Simulation summary

| Formula | System | Method | Remark | Result |
|---|---|---|---|---|
| elementary step MoO2Br2* + * → MoO2Br* + Br* on Mo5Si3(110) with Si termination | - | harmonic transition-state theory on optB88-vdW//rev-vdW-DF2 | the same calculation in rev-vdW-DF2 missed its lab check on barriers; the barrier may be too low, as DFT didn't follow the whole path; it probably has a faster way to split | log₁₀ of the forward rate constant k_f (s⁻¹) at 200 °C 9.2; log₁₀ of the forward rate constant k_f (s⁻¹) at 300 °C 10.0; log₁₀ of the forward rate constant k_f (s⁻¹) at 400 °C 10.5; log10 of the reverse reaction rate per site in s⁻¹ at unit coverages and 300 °C 2.4; base-10 logarithm of the reactive sticking coefficient at 300 °C 0.0 |
| CH3* → CH2* + H* reaction on CH3-precovered (5.2 CH3/nm²) NiSi(111) with Ni/Si termination | surface cell area 1.16 nm² | harmonic transition-state theory on optB88-vdW//rev-vdW-DF2 | the same calculation in rev-vdW-DF2 missed its lab check on clean surfaces' barriers | log₁₀ of the forward rate constant k_f (s⁻¹) at 200 °C 5.0; log₁₀ of the forward rate constant k_f (s⁻¹) at 300 °C 6.4; log₁₀ of the forward rate constant k_f (s⁻¹) at 400 °C 7.3 |
| step ZrCl4* + AlH2* → AlH2Cl* + ZrCl3* on ZrAl3(110) (D0_23 structure, Al-terminated) | - | harmonic transition-state theory on r²SCAN+rVV10//rev-vdW-DF2 | the same calculation in rev-vdW-DF2 missed its lab check on barriers | log10 k_fwd (s⁻¹ per site, unit coverages) at 200 °C 7.3; log10 k_fwd (s⁻¹ per site, unit coverages) at 300 °C 8.2; log10 k_fwd (s⁻¹ per site, unit coverages) at 400 °C 8.9; log10 of the reverse reaction rate per site in s⁻¹ at unit coverages and 300 °C 11.0 |
| reaction Ru(chd)(CO)3* → Ru(cyclo[CH2CHCHCHCHCH])(CO)3* + H* on Al-terminated RuAl(100) precovered with 4.3 C2H5 per nm² | 1.61 nm² cell, chd: 1,3-cyclohexadiene | harmonic transition-state theory on RPBE//rev-vdW-DF2 | the barrier may be too high, as the path starts above the reactants' lowest state; no saddle was found on the path; may be too fast, as any rise to the separated fragments isn't counted; the reactant is unbound in this method, so this means little | log₁₀ of the forward rate constant k_f (s⁻¹) at 200 °C -26.9; log₁₀ of the forward rate constant k_f (s⁻¹) at 300 °C -20.0; log₁₀ of the forward rate constant k_f (s⁻¹) at 400 °C -15.2 |
| transfer of H from Ta(N(CH3)2)5(NH3)* to the surface, giving Ta(N(CH3)2)5(NH2)* and H*, on N-terminated ε-TaN(10-11) | - | harmonic transition-state theory on RPBE//rev-vdW-DF2 | further bonds break past the saddle | log₁₀ of the forward rate constant k_f (s⁻¹) at 200 °C 2.5; log₁₀ of the forward rate constant k_f (s⁻¹) at 300 °C 4.3; log₁₀ of the forward rate constant k_f (s⁻¹) at 400 °C 5.6; log10 of the reverse reaction rate per site in s⁻¹ at unit coverages and 300 °C 1.4 |
| Hf(NH3)F*-to-Hf(NH2)(HF)* step over the Hf/N-terminated HfN(100) facet | - | harmonic transition-state theory on r²SCAN+rVV10//rev-vdW-DF2 | the same calculation in rev-vdW-DF2 missed its lab check on barriers; probably too high; no saddle, and the path may rise further; a reactant or product has no intact minimum | log₁₀ of the forward rate constant k_f (s⁻¹) at 200 °C -9.6; log₁₀ of the forward rate constant k_f (s⁻¹) at 300 °C -5.3; log₁₀ of the forward rate constant k_f (s⁻¹) at 400 °C -2.2 |
| the reaction cyclo[CCCH2CHCHCHCHCH]* → cyclo[CCCH2CCHCHCHCH]* + H* on Al/Cu-terminated θ-CuAl2(101) | - | harmonic transition-state theory on optB88-vdW//rev-vdW-DF2 | the same calculation in rev-vdW-DF2 missed its lab check on barriers | log₁₀ of the forward rate constant k_f (s⁻¹) at 200 °C -3.4; log₁₀ of the forward rate constant k_f (s⁻¹) at 300 °C -0.5; log₁₀ of the forward rate constant k_f (s⁻¹) at 400 °C 1.6; log10 of the reverse reaction rate per site in s⁻¹ at unit coverages and 300 °C 5.9 |
| the reaction Si3H8* → SiH3SiHSiH3* + H* on Co/Si-terminated CoSi(100) precovered with 0.6 iPr-dad per nm² | 1.56 nm² cell, iPr-dad: 1,4-diisopropyl-1,4-diazabutadiene | harmonic transition-state theory on rev-vdW-DF2 | this method missed its lab check on clean surfaces' barriers; an adsorbate has partly split; an adsorbed state may be short-lived; it may split as it lands | log₁₀ of the forward rate constant k_f (s⁻¹) at 200 °C 10.6; log₁₀ of the forward rate constant k_f (s⁻¹) at 300 °C 11.1; log₁₀ of the forward rate constant k_f (s⁻¹) at 400 °C 11.4 |
| elementary step CH3C(CH3)N* + * → CH3C(CH2)N* + H* on NiAl(100) with Al termination | - | harmonic transition-state theory on r²SCAN+rVV10//rev-vdW-DF2 | the same calculation in rev-vdW-DF2 missed its lab check on barriers | log₁₀ of the forward rate constant k_f (s⁻¹) at 200 °C 2.8; log₁₀ of the forward rate constant k_f (s⁻¹) at 300 °C 4.3; log₁₀ of the forward rate constant k_f (s⁻¹) at 400 °C 5.4; log10 of the reverse reaction rate per site in s⁻¹ at unit coverages and 300 °C 0.2 |
| reaction MoHCp(CO)3* → MoCp(CO)3* + H* on Mo(110) precovered with 11.4 O per nm² | surface cell area 1.75 nm² | harmonic transition-state theory on RPBE//rev-vdW-DF2 | a bond is so stretched that an adsorbate may be little more than its pieces; it may split as it lands; the layer has a lower arrangement that the search missed; may be too fast, as any rise to the separated fragments isn't counted | log₁₀ of the forward rate constant k_f (s⁻¹) at 200 °C 5.3; log₁₀ of the forward rate constant k_f (s⁻¹) at 300 °C 6.6; log₁₀ of the forward rate constant k_f (s⁻¹) at 400 °C 7.6 |
| CH3CH2CCHCHCHCH(a) → CH3CH2CCHCCHCH(a) + H(a) on CoSi2(110)-Co/Si | - | harmonic transition-state theory on r²SCAN+rVV10//rev-vdW-DF2 | the same calculation in rev-vdW-DF2 missed its lab check on barriers | log₁₀ of the forward rate constant k_f (s⁻¹) at 200 °C 10.0; log₁₀ of the forward rate constant k_f (s⁻¹) at 300 °C 10.7; log₁₀ of the forward rate constant k_f (s⁻¹) at 400 °C 11.1; log10 of the reverse reaction rate per site in s⁻¹ at unit coverages and 300 °C 1.7 |
| bond cleavage in adsorbed MoOBr2 yielding MoOBr* + Br* on the Mo/Si termination of tetragonal MoSi2(110) | - | harmonic transition-state theory on rev-vdW-DF2 | this method missed its lab check on barriers | log₁₀ of the forward rate constant k_f (s⁻¹) at 200 °C 5.3; log₁₀ of the forward rate constant k_f (s⁻¹) at 300 °C 6.7; log₁₀ of the forward rate constant k_f (s⁻¹) at 400 °C 7.7; log10 of the reverse reaction rate per site in s⁻¹ at unit coverages and 300 °C 7.4 |
| reaction ScCp2Cl* → ScCp2* + Cl* on Al/Sc-terminated Al3Sc(111) precovered with 10.3 Sc per nm² | surface cell area 2.03 nm² | harmonic transition-state theory on r²SCAN+rVV10//rev-vdW-DF2 | the same calculation in rev-vdW-DF2 missed its lab check on clean surfaces' barriers; the program warned about an electronic state; an adsorbed state may be short-lived; it may split as it lands; may include the slab's own magnetism; may be too fast, as any rise to the separated fragments isn't counted | log₁₀ of the forward rate constant k_f (s⁻¹) at 200 °C 12.0; log₁₀ of the forward rate constant k_f (s⁻¹) at 300 °C 12.1; log₁₀ of the forward rate constant k_f (s⁻¹) at 400 °C 12.2 |
| cyclo[C(CHCH3)CH(O)CHCHCH]* + * → cyclo[C(CHCH2)CH(O)CHCHCH]* + H* over Rh(100) | - | harmonic transition-state theory on rev-vdW-DF2 | this method missed its lab check on barriers | log₁₀ of the forward rate constant k_f (s⁻¹) at 200 °C 10.0; log₁₀ of the forward rate constant k_f (s⁻¹) at 300 °C 10.4; log₁₀ of the forward rate constant k_f (s⁻¹) at 400 °C 10.8; log10 of the reverse reaction rate per site in s⁻¹ at unit coverages and 300 °C 6.5 |
| AlI* dissociation to Al* + I* on O-precovered (6.6 nm⁻²) Al/Co-terminated CoAl(110) | surface cell area 0.91 nm² | harmonic transition-state theory on r²SCAN+rVV10//rev-vdW-DF2 | the same calculation in rev-vdW-DF2 missed its lab check on clean surfaces' barriers; the energy of spin polarization is rev-vdW-DF2's; the slab's lower magnetic state isn't used | log₁₀ of the forward rate constant k_f (s⁻¹) at 200 °C 2.9; log₁₀ of the forward rate constant k_f (s⁻¹) at 300 °C 4.6; log₁₀ of the forward rate constant k_f (s⁻¹) at 400 °C 5.7; log10 of the reverse reaction rate per site in s⁻¹ at unit coverages and 300 °C 7.6 |
| W(110) surface reaction step Zn(C2H5)2Cl(s) + WO2Cl(s) → WO2(C2H5)Cl(s) + Zn(C2H5)Cl(s), with (s) denoting an adsorbed surface species | - | harmonic transition-state theory on r²SCAN+rVV10//rev-vdW-DF2 | the same calculation in rev-vdW-DF2 missed its lab check on barriers; a bond is so stretched that an adsorbate may be little more than its pieces; the barrier may be far too high, as the path may not begin at the reactant's lowest pose; the path may not begin at the reactant's pose; only an estimate, as no saddle converged; a reactant or product has no intact minimum | log10 k_fwd (s⁻¹ per site, unit coverages) at 200 °C 9.2; log10 k_fwd (s⁻¹ per site, unit coverages) at 300 °C 9.8; log10 k_fwd (s⁻¹ per site, unit coverages) at 400 °C 10.3 |
| reaction Ir(MeCp)(cod)* → Ir(cyclo[C(CH2)CHCHCHCH])(cod)* + H* on Ir(211) precovered with 7.7 NH per nm² | 1.82 nm² cell, cod: 1,5-cyclooctadiene | harmonic transition-state theory on r²SCAN+rVV10//rev-vdW-DF2 | the same calculation in rev-vdW-DF2 missed its lab check on clean surfaces' barriers; may be too fast, as any rise to the separated fragments isn't counted | log₁₀ of the forward rate constant k_f (s⁻¹) at 200 °C -0.3; log₁₀ of the forward rate constant k_f (s⁻¹) at 300 °C 2.0; log₁₀ of the forward rate constant k_f (s⁻¹) at 400 °C 3.6; log10 of the reactive uptake coefficient at 300 °C, excluding site blocking by the layer -5.2 |
| Cp ligand loss from Al(N(CH3)2)(Cp)* to give Al(N(CH3)2)* and adsorbed Cp on Al/Ir-terminated IrAl(110) | - | harmonic transition-state theory on RPBE//rev-vdW-DF2 | an adsorbate's ring lies on the surface, and has nearly left its metal | log₁₀ of the forward rate constant k_f (s⁻¹) at 200 °C 10.7; log₁₀ of the forward rate constant k_f (s⁻¹) at 300 °C 11.2; log₁₀ of the forward rate constant k_f (s⁻¹) at 400 °C 11.6 |
| RuOF4* dissociation to RuF4* + O* on F/Ru(0001) with 11.8 F atoms/nm² | periodic surface cell of 1.02 square nanometres | harmonic transition-state theory on r²SCAN+rVV10//rev-vdW-DF2 | the same calculation in rev-vdW-DF2 missed its lab check on clean surfaces' barriers; may be too fast, as any rise to the separated fragments isn't counted | log₁₀ of the forward rate constant k_f (s⁻¹) at 200 °C 5.2; log₁₀ of the forward rate constant k_f (s⁻¹) at 300 °C 6.0; log₁₀ of the forward rate constant k_f (s⁻¹) at 400 °C 6.6; log10 of the reactive uptake coefficient at 300 °C, excluding site blocking by the layer -7.1 |
| reaction AlH(CH3)2* → AlH(CH3)* + CH3* on Al-terminated γ-TiAl(110) precovered with 10.2 CH3 per nm² | surface cell area 1.37 nm² | harmonic transition-state theory on optB88-vdW//rev-vdW-DF2 | the same calculation in rev-vdW-DF2 missed its lab check on clean surfaces' barriers; the surface itself rearranges; an adsorbed state may be short-lived; it may split as it lands; the layer has a lower arrangement that the search missed; the layer rearranges into a higher form than its reference, and a lower one may exist; may include a further rebuilding of the surface; may be too fast, as any rise to the separated fragments isn't counted | log₁₀ of the forward rate constant k_f (s⁻¹) at 200 °C -21.8; log₁₀ of the forward rate constant k_f (s⁻¹) at 300 °C -16.1; log₁₀ of the forward rate constant k_f (s⁻¹) at 400 °C -12.1 |
| reaction SiH2Cl2* → SiH2Cl* + Cl* on Ru/Si-terminated CsCl-type RuSi(110) precovered with 12.3 O per nm² | surface cell area 0.97 nm² | harmonic transition-state theory on r²SCAN+rVV10//rev-vdW-DF2 | the same calculation in rev-vdW-DF2 missed its lab check on clean surfaces' barriers; the surface itself rearranges; it may split as it lands; the layer has a lower arrangement that the search missed; the layer rearranges into a higher form than its reference, and a lower one may exist; the search may have missed a lower arrangement of the layer; may include a further rebuilding of the surface; only an estimate, as no saddle converged | log₁₀ of the forward rate constant k_f (s⁻¹) at 200 °C -8.1; log₁₀ of the forward rate constant k_f (s⁻¹) at 300 °C -4.6; log₁₀ of the forward rate constant k_f (s⁻¹) at 400 °C -2.1 |
| HCN* → CH* + N* on Si-terminated NbSi2(10-12) with 3.9 Si/nm² preadsorbed | surface cell area 1.53 nm² | harmonic transition-state theory on r²SCAN+rVV10//rev-vdW-DF2 | the same calculation in rev-vdW-DF2 missed its lab check on clean surfaces' barriers; the search may have missed a lower arrangement of the layer | log₁₀ of the forward rate constant k_f (s⁻¹) at 200 °C 1.8; log₁₀ of the forward rate constant k_f (s⁻¹) at 300 °C 3.9; log₁₀ of the forward rate constant k_f (s⁻¹) at 400 °C 5.3; base-10 logarithm of the reactive sticking coefficient at 300 °C -0.1 |
| reaction Al(acac)I* → AlI* + acac* on Al-terminated Ni2Al3(10-11) | acac: acetylacetonate | harmonic transition-state theory on optB88-vdW//rev-vdW-DF2 | the same calculation in rev-vdW-DF2 missed its lab check on barriers | log₁₀ of the forward rate constant k_f (s⁻¹) at 200 °C 1.9; log₁₀ of the forward rate constant k_f (s⁻¹) at 300 °C 4.0; log₁₀ of the forward rate constant k_f (s⁻¹) at 400 °C 5.5; log10 of the reverse reaction rate per site in s⁻¹ at unit coverages and 300 °C 5.6 |
| the reaction SiCl4* → SiCl3* + Cl* on Si-terminated TaSi2(10-12) precovered with 6.5 CH3 per nm² | 1.53 nm² cell | harmonic transition-state theory on optB88-vdW//rev-vdW-DF2 | the same calculation in rev-vdW-DF2 missed its lab check on clean surfaces' barriers; the surface itself rearranges; the barrier may be too low, as DFT didn't follow the whole path; may be too fast, as any rise to the separated fragments isn't counted | log₁₀ of the forward rate constant k_f (s⁻¹) at 200 °C 6.3; log₁₀ of the forward rate constant k_f (s⁻¹) at 300 °C 7.5; log₁₀ of the forward rate constant k_f (s⁻¹) at 400 °C 8.4; log10 of the reactive uptake coefficient at 300 °C, excluding site blocking by the layer -4.3 |
| reaction Ni(cyclo[CCHCHCHCH])(Cp)* → Ni(Cp)* + cyclo[CCHCHCHCH]* on Ni-terminated δ-Ni2Si(100) (axes b < a < c) | - | harmonic transition-state theory on optB88-vdW//rev-vdW-DF2 | the same calculation in rev-vdW-DF2 missed its lab check on barriers; an adsorbate's ring lies on the surface, and has nearly left its metal | log₁₀ of the forward rate constant k_f (s⁻¹) at 200 °C 6.9; log₁₀ of the forward rate constant k_f (s⁻¹) at 300 °C 8.0; log₁₀ of the forward rate constant k_f (s⁻¹) at 400 °C 8.7 |
| HfSi(210) surface reaction SiI2N(CH3)2* → SiIN(CH3)2* + I* (Si-terminated slab, cell edges b < c < a) | - | harmonic transition-state theory on optB88-vdW//rev-vdW-DF2 | the same calculation in rev-vdW-DF2 missed its lab check on barriers; no saddle, as the path falls straight to the products | log₁₀ of the forward rate constant k_f (s⁻¹) at 200 °C 11.6; log₁₀ of the forward rate constant k_f (s⁻¹) at 300 °C 11.8; log₁₀ of the forward rate constant k_f (s⁻¹) at 400 °C 12.0; log10 of the reverse reaction rate per site in s⁻¹ at unit coverages and 300 °C 9.4 |
| reaction Ti(N(CH3)2)Cl* → TiCl* + N(CH3)2* on N/Ti-terminated TiN(100) | - | harmonic transition-state theory on r²SCAN+rVV10//rev-vdW-DF2 | the same calculation in rev-vdW-DF2 missed its lab check on barriers; an earlier saddle may be higher | log₁₀ of the forward rate constant k_f (s⁻¹) at 200 °C -5.4; log₁₀ of the forward rate constant k_f (s⁻¹) at 300 °C -2.1; log₁₀ of the forward rate constant k_f (s⁻¹) at 400 °C 0.2; log10 of the reverse reaction rate per site in s⁻¹ at unit coverages and 300 °C 11.0 |
| the reaction SiH2F* → SiH2* + F* on Si-terminated ZrSi2(021) (axes c < a < b) | - | harmonic transition-state theory on RPBE//rev-vdW-DF2 | - | log₁₀ of the forward rate constant k_f (s⁻¹) at 200 °C 2.9; log₁₀ of the forward rate constant k_f (s⁻¹) at 300 °C 4.5; log₁₀ of the forward rate constant k_f (s⁻¹) at 400 °C 5.7; log10 of the reverse reaction rate per site in s⁻¹ at unit coverages and 300 °C 4.3 |
| elementary step *CH3NC → *CH2NC + *H on the Si/Ti-terminated (131) facet of TiSi2 (C54 structure, a < b < c) | - | harmonic transition-state theory on r²SCAN+rVV10//rev-vdW-DF2 | the same calculation in rev-vdW-DF2 missed its lab check on barriers | log₁₀ of the forward rate constant k_f (s⁻¹) at 200 °C 4.4; log₁₀ of the forward rate constant k_f (s⁻¹) at 300 °C 5.7; log₁₀ of the forward rate constant k_f (s⁻¹) at 400 °C 6.7; log10 of the reverse reaction rate per site in s⁻¹ at unit coverages and 300 °C 9.9 |
| the reaction CH2C(CH2)NH* → CH2C(CH2)N* + H* on Al/Cu-terminated η2-CuAl(001) (axes b < c < a) | - | harmonic transition-state theory on RPBE//rev-vdW-DF2 | - | log₁₀ of the forward rate constant k_f (s⁻¹) at 200 °C -3.4; log₁₀ of the forward rate constant k_f (s⁻¹) at 300 °C -0.5; log₁₀ of the forward rate constant k_f (s⁻¹) at 400 °C 1.6; log10 of the reverse reaction rate per site in s⁻¹ at unit coverages and 300 °C 2.5 |
| reaction AlH(Cp)* → AlH* + (Cp)* on Al/Rh-terminated RhAl(110) | - | harmonic transition-state theory on optB88-vdW//rev-vdW-DF2 | the same calculation in rev-vdW-DF2 missed its lab check on barriers; an adsorbate's ring lies on the surface, and has nearly left its metal | log₁₀ of the forward rate constant k_f (s⁻¹) at 200 °C 11.1; log₁₀ of the forward rate constant k_f (s⁻¹) at 300 °C 11.5; log₁₀ of the forward rate constant k_f (s⁻¹) at 400 °C 11.8 |